DFT results

* BH2OC(CF3)(CHC(CF3)(O))/Rh(100): rev-vdW-DF2 (remark: a lower, chelated state may have been missed; some starts fell apart, so it may be short-lived) minimum adsorbate–surface B–Rh distance 2.18 Å, minimum adsorbate–surface H–Rh distance 1.64 Å, minimum adsorbate–surface C–Rh distance 2.10 Å, minimum adsorbate–surface O–Rh distance 2.11 Å, longest B–H bond in the adsorbed species 1.49 Å, adsorbate B–O bond length 1.40 Å